DFT results

At the revTPSS level, ordered Si0.5Ge2.5P4 in Pm shows a volume of 22.8 Å³ per atom.
According to r2SCAN+rVV10, GeBiSb3Te7 in P3m1 (remark: doubtful: it includes the strain energy of another functional's geometry) has a formation energy of -0.13 eV per atom.
According to SevenNet-0 (machine-learned potential), LaYTi2S6 in Fm-3m has a formation energy of -1.45 eV per atom.
At the PBE level, TaW2 in Fmmm (+0.75% biaxial strain in the (001) plane) shows a density of states within about 0.2 eV of the Fermi level of 0.467 states/eV per atom, a mean Fermi velocity of 7.321 10⁵ m/s, an energy relative to the unstrained cell of 2.320 meV/atom and a mean in-plane stress, positive in tension of 2.930 GPa.
According to LDA, Pt8GeSi7 in Pm (remark: doubtful: it includes the strain energy of another functional's geometry) has a formation energy of -0.67 eV per atom.
According to PBE, SnZn2O3 in P3m1 has a formation energy of -1.33 eV per atom.
According to r²SCAN, PbZrO2Se in P4/mmm (at 6 gigapascals) has a hole mass (harmonic mean over directions) of 0.174 m_e.
According to PBEsol, Sn2GeSi in P-4m2 (+0.5% biaxial strain in the (001) plane) has an energy relative to the unstrained cell of 0.279 meV/atom and a mean in-plane stress, positive in tension of 0.422 GPa.
At the PBEsol level, WV3Si2Ge2 in Pm (under +3% shear between [010] and [100]) shows a density of states within about 0.2 eV of the Fermi level of 0.653 states/eV per atom, an energy relative to the unstrained cell of 0.239 meV/atom and a shear stress of 0.190 GPa.
At the PBE level, Sn2ScNbO6 in P4/mmm (remark: doubtful) shows a hole mass (harmonic mean over directions) of 0.376 m_e.
According to LAK, Ti3CrMo2N6 in P-6 ((0001) biaxial strain, ε = +1.5%) has a density of states within about 0.4 eV of the Fermi level of 0.233 states/eV per atom, a spin polarisation near the Fermi level of 34.33 % and a largest spin moment on one atom of 1.827 μB.
According to PBEsol, titanium in Im-3m has a density of 4.819 g/cm³, a mean distance to the nearest neighbour of 2.777 Å, a lattice constant a of 3.207 Å and a mean distance from the Ti site to its 8 nearest neighbours of 2.777 Å. In the lab, Ti (Im-3m) shows a density of 4.4 g/cm³ (β, bcc, high-temperature phase) and a = 3.307 Å (β, bcc, above 882 C).
At the PBE level, rhombohedral chromium sesquisulfide shows a volume of 16.8 Å³ per atom.
According to PBEsol, cubic lead hafnate in Pm-3m has a lattice constant a of 4.107 Å, a density of 10.39 g/cm³, a mean distance to the nearest neighbour of 2.224 Å and a shortest distance from Pb to another atom of 2.904 Å.
At the PBE+U level, Cu3MnFe2O6 in P-1 shows a largest spin moment on one atom of 4.470 μB.
At the LDA level, skutterudite LaRu4P12 (uniaxial strain ∥ [001]: +1%) shows a density of states within about 0.4 eV of the Fermi level of 0.230 states/eV per atom.